First-principles data

rev-vdW-DF2 run on Rh(CH2CHCH2)2(CH2CHCH)* → Rh(CH2CHCH2)2* + CH2CHCH* on Rh(100) (remark: this method puts whole depositions too far uphill; a bond is so stretched that an adsorbate may be little more than its pieces) finished: reaction energy (each species adsorbed separately) = -0.37 eV
rev-vdW-DF2//r2SCAN+rVV10 run on otherwise H-terminated Ge(001)-(2×1), reaction SiCl3* + H* → SiCl2* + HCl(g) (elimination from an adsorbed fragment; the group's Cl leaves with the other site's H, and its Si atom bonds to that site) at neighbouring atoms of two dimers in one row (Ge-SiCl3 and Ge-H), surface cell area 2.56 nm² (remark: not checked against measurements) finished: reaction energy (to the separated products) = 1.63 eV, reaction energy (to the adsorbed products, before desorption) = 1.36 eV, desorption energy of the gaseous product = 0.27 eV